1. rhombohedral NbHfH₃ (R3m, No. 160): r2SCAN with spin-orbit coupling average spin splitting at the Fermi level (r2SCAN) 7 meV
2. AgBi2 (R3m): r2SCAN with spin-orbit coupling average spin splitting at the Fermi level (r2SCAN) 160 meV
3. cubic SnIrLi₂ (F-43m, No. 216): r2SCAN with spin-orbit coupling average spin splitting at the Fermi level (r2SCAN) 176 meV
4. monoclinic W₂TaS₆ (Cm, No. 8): r2SCAN with spin-orbit coupling average spin splitting at the Fermi level (r2SCAN) 178 meV